| formula | space group | theory | result |
|---|---|---|---|
| Cs4PoSe | P4/mmm, No. 123 | r2SCAN+rVV10 shifted to the HSE06 gap | calculated E_onset − Eg 0.53 eV; direct absorption edge (α = 10 μm⁻¹) 3.24 eV; direct optical absorption coefficient α at λ = 589 nm 0.00 per μm; photovoltaic efficiency limit of a 0.5 μm film from direct optical transitions 7.3 % |
| Bi3(TeO6)(BO3) | P63, No. 173 | HSE06 | calculated Eg (direct) 4.14 eV; calculated band gap including spin-orbit coupling 3.58 eV; calculated minimum vertical band gap in the presence of SOC 3.65 eV |
| NiPd6Zn2 | Fmmm, No. 69 | r2SCAN | formation energy -0.31 eV atom⁻¹ |
| MnCoIr2 | I-4m2, No. 119 | r2SCAN | ρλ figure of merit along the worst transport axis 17.8 ×10⁻¹⁶ Ω m² |
| K2PmInCl6 | R3, No. 146 | r2SCAN+rVV10 | formation energy -2.18 eV atom⁻¹ |
| Zr2Mn3Ga | P63/mmc, No. 194 | r2SCAN | Mn–Mn nearest-neighbor distance 2.60 angstrom; Mn–Ga nearest-neighbor distance 2.61 angstrom; Zr–Mn nearest-neighbor distance 2.95 angstrom |
| RbPN2 | C2/c, No. 15 | HSE06 | calculated E_gap 4.64 eV |
| CaNi2O4 | C2/m | HSE06 | calculated E_gap 1.70 eV |